We ran r2SCAN meta-GGA on Au2Al (space group Pnnm) and found that its 5d orbital population per Au atom (occupied states) is 9.6, its centre of gravity of the occupied Au 5d states with respect to the Fermi energy is -5.31 eV, its 3p orbital population per Al atom (occupied states) is 2.4 and its centre of gravity of the occupied Al 3p states with respect to the Fermi energy is -4.77 eV. We ran r2SCAN meta-GGA on HfRhSi2 (space group Pnma) and found that its reflectance (λ = 450 nm) is 53 %, its reflectance (λ = 550 nm) is 52 %, its reflectance (λ = 633 nm) is 48 % and its reflectance (λ = 650 nm) is 48 %.